Simulation summary

formula, symmetry, system, method, remark, result
Co7Pd3, "P3m1, no. 156", "ε = +1% along [1-100], all other strain components zero", PET-OMat-S (machine-learned potential), -, "energy relative to the unstrained structure 1.147 meV per atom; σ (uniaxial, tension positive) 2.910 GPa"
Li2TaNbO6, "P4/mmm, no. 123", -, LDA, doubtful, electron band mass 0.39 m₀